DFT results

HSE predicts that CuSr$_{2}$S$_{3}$ [Immm] (using the Ba$_{2}$CuS$_{3}$ cell parameters) has a computed band gap of 0.00 eV.
LDA predicts that W$_{2}$SeS$_{2}$Te [Cm] (-1% uniaxial strain parallel to [001]) has a computed band gap of 0.61 eV.